1. ordered Ga$_{0.4}$Al$_{0.6}$ (No. 166): BLYP density of electronic states g(E) within roughly 0.4 eV on either side of the Fermi level 0.375 states/eV per atom
2. YRh2Zn4 (P42/mnm), (100) surface, 11.0 Å film: PET-OMat-S (machine-learned potential) specific surface energy 1.40 J/m2
3. RaAs$_{2}$O$_{6}$ (No. 162), (10$\bar{1}$1) surface plane, thickness t = 10.4 Å: r2SCAN+rVV10 specific surface energy 0.71 J/m2
4. CsYMnBr$_{6}$ (No. 149): MACE-MPA-0 (machine-learned potential) average volume per atom 42.1 Å³/atom
5. SrCuGa$_{6}$ (No. 123), neutral Va$_{Sr}$ defect, 32-atom supercell: r²SCAN density of electronic states g(E) within roughly 0.4 eV on either side of the Fermi level 0.235 states/eV per atom
6. YO$_{2}$ (No. 12), (0 1 0) surface plane, thickness t = 7.4 Å: LDA calculated direct gap E$_{g}$,dir 2.660 eV
7. InBiTe$_{2}$ (No. 166), (11$\bar{2}$0) surface plane, thickness t = 9.0 Å: GGA-PBEsol specific surface energy 0.35 J/m2
8. LaYBiTe (No. 160): r²SCAN density of electronic states g(E) within roughly 0.4 eV on either side of the Fermi level 0.465 states/eV per atom